Simulation summary

orthorhombic Ba2YScTe5 in Cmc21
functional: r2SCAN+rVV10
average Bader volume of Ba: 28.6 Å3
average Bader volume of Y: 16.9 Å3
average Bader volume of Sc: 12.8 Å3
average Bader volume of Te: 46.7 Å3

orthorhombic Sc2CrB6 in Pbam
functional: r2SCAN meta-GGA
average Bader volume of Sc: 9.2 Å3
average Bader volume of Cr: 9.5 Å3
average Bader volume of B: 9.3 Å3

orthorhombic BaAg2GaS4 in I222
functional: r2SCAN meta-GGA
average Bader volume of Ag: 20.7 Å3
average Bader volume of Ba: 25.2 Å3
average Bader volume of Ga: 12.0 Å3
average Bader volume of S: 26.3 Å3

Ca3MgPd8 in R3m
functional: r2SCAN meta-GGA
average Bader volume of Ca: 13.4 Å3
average Bader volume of Mg: 7.6 Å3
average Bader volume of Pd: 21.5 Å3